HfPtS4 (space group P2/m) was studied in LDA (VWN), where its harmonic average of the effective mass of holes over crystal directions equals 0.559 m0.
In₇AlP₃Sb₅ (space group P3m1, No. 156) (in the unit cell of In₇AlAs₃Sb₅) was studied in DFT (PBEsol), where its average nearest-neighbor distance ⟨dNN⟩ equals 2.674 Å and its average of the 4 shortest interatomic distances from the P site equals 2.627 Å.